Calculated properties

According to DFT (PBEsol), an Au-on-Pd substitution in CaMgPd2Si2 (P-3m1) (1 out of 18) has an energy of substitution of 0.47 eV.

According to PET-OMAD-S (machine-learned potential), a S-on-Se substitution in Sc5CSe4 (I4/m) (1 out of 12) has an energy of substitution of -0.59 eV.